DFT results

At the DFT-LDA level, LaScO3 (space group P2_1/m) (remark: doubtful) shows a reciprocal of the direction-averaged inverse hole effective mass of 2.018 m_e. At the GGA-PBEsol level, the (11-20) surface of Sc4RhInGa2 (space group R-3m) (4.7 Å film) shows a surface energy σ of 1.2 J/m². According to r²SCAN, a neutral Ag vacancy (12-fold site) in Mg5HfAg4 (space group P4/mmm) (40-atom cell) has an average displacement of first-nearest-neighbor atoms away from the defect site of -0.028 Å and a largest atomic shift in the host crystal of 0.066 Å. At the r²SCAN level, the (10-10) surface of Mg3Y3CuZn2 (space group P-62m) (6.4 Å film) shows an avg. NN distance rNN of 2.819 Å, a vertical distance between the film's topmost and bottommost nuclei of 4.893 Å and a shortest interatomic distance of 2.684 Å. According to MACE-MPA-0 (machine-learned potential), Fe5Ir4 (space group I4/mmm) (remark: not the ground state) has a K0 of 196 GPa. At the r²SCAN level, GeSiO4 (space group Cc) shows a formation energy of -2.4 eV/atom. At the HSE level, the (001) surface of CoPt (space group I4_1/amd) (9.4 Å film) (remark: doubtful: it includes the strain energy of another functional's geometry) shows a surface energy σ of 1.4 J/m². At the GGA-PBEsol level, a V_U^0 center in Li3UO4 (space group I4/mmm) (40-atom cell) shows an average displacement of first-nearest-neighbor atoms away from the defect site of 0.241 Å and a largest atomic shift in the host crystal of 0.370 Å. According to r²SCAN, an As_Ge center (next to 1 Al, 3 Mg and 3 Y) in MgYAlGe2 (space group P3m1) (1 in 12) has a lattice parameter a of 4.259 Å, a c lattice constant of 6.905 Å, an average distance from the impurity site to the 7 nearest atoms of 2.795 Å and a ΔV_atom/V_atom of -0.278 %. According to HSE, a thin film exposing the (010) face of ordered Cd0.8Zn0.2S (about 10 Å thick ({110} on the underlying cubic axes), with Se for the outermost S) has an E_vac − E_CBM of 3.8 eV. At the MS-B86bl level, a Gd_Ca center in davemaoite (CaSiO3) (space group Pm-3m) (1 in 8) (remark: doubtful: it includes the strain energy of another functional's geometry) shows a substitution energy E_sub of 1.8 eV. At the evGW@r²SCAN level, NaCaInF6 (space group P3) shows a theoretical energy band gap of 9.3 eV. According to N12, a V_In^0 center (site 2 of 2) in ordered Cs0.5K0.5InI2 (space group P2/m) (32-atom cell) has a total spin magnetic moment of the cell of 0.998 μB and a highest spin moment of any atom of 0.115 μB. At the r²SCAN level, a V_In^0 center in Mg3Ir2RhIn3 (space group P-62m) (27-atom cell) shows an average displacement of first-nearest-neighbor atoms away from the defect site of -0.065 Å and a largest atomic shift in the host crystal of 0.228 Å. At the optB88-vdW level, the (11-20) surface of ZnSe (space group R3m) (10.0 Å film) (remark: doubtful: it includes the strain energy of another functional's geometry) shows a surface energy σ of 0.5 J/m². As measured, ZnSe (F-43m) has a surface energy of 0.6 J/m² ((110) face, fracture energy, fracture experiments). According to r²SCAN, Fe6Co3Pt2Ni (space group P4mm) (remark: doubtful: it relaxed to a cell whose proportions differ from the given one's by over 8%) has a DOS near EF (about ±0.4 eV) of 0.662 states/eV per atom, a spin polarization near the Fermi level of -62.17 % and a highest spin moment of any atom of 3.364 μB. According to r²SCAN+SOC, the (100) surface of V4WRu (space group Cmmm) (10.5 Å film) has a surface energy σ of 3.1 J/m². At the PET-MAD-S 1.6 (machine-learned potential) level, the (11-20) surface of YRh2PdGa4 (space group R-3m) (6.3 Å film) shows a surface energy σ of 1.4 J/m². At the r²SCAN level, Pb substituting for Al in PdAl2 (space group Fm-3m) (6.25% Pb) shows a lattice parameter a of 5.955 Å, an average distance from the impurity site to the 4 nearest atoms of 2.685 Å and a ΔV_atom/V_atom of 2.721 %. At the DFT-LDA level, an O_i^0 center in V3Cr5 (space group P4/mmm) (32-atom cell, Cr-rich) (remark: doubtful: it includes the strain energy of another functional's geometry) shows a formation energy of -2.1 eV. According to HSE, an In_Al center in CaAuAl2 (space group Cmcm) (1 in 16) has a DOS near EF (about ±0.4 eV) of 0.265 states/eV per atom. At the r²SCAN level, Se substituting for Bi in cubic K3Bi (space group Fm-3m) (1 in 8) shows a lattice parameter a of 8.601 Å, an average distance from the impurity site to the 8 nearest atoms of 3.546 Å and a ΔV_atom/V_atom of -0.099 %. According to r²SCAN+SOC, a Si_Ge center in La3GeSe2 (space group C2/m) (1 in 5) has a DOS near EF (about ±0.4 eV) of 0.351 states/eV per atom. At the GGA-PBEsol level, Ni2P2O7 (space group C2/m) (remark: not the ground state) shows a magnetization M of 0.4 μB/atom.